First-principles data

## Ru2Co4NiPtAl8 (I4/mmm)
PET-OMat-S (machine-learned potential) results
polycrystalline shear modulus in the Voigt-Reuss-Hill approximation: 97.79 GPa
E_Hill: 247.9 GPa
ω_max(Γ) of the simulation cell: 439.0 1/cm
ΔH_mix relative to RuCo2NiAl4 (P4/mmm) and RuCo2PtAl4 (P4/mmm): -0.622 meV/atom
polycrystalline Poisson's ratio ν (Hill average): 0.268
longitudinal acoustic velocity (polycrystalline average): 6.425 km/s

## Ca2PtPd3Ga4 (C222), Cd substituting for Ga (site 2 of 3), 1 in 12
optB88-vdW results
density of electronic states g(E) within roughly 0.4 eV on either side of the Fermi level: 0.440 states/eV per atom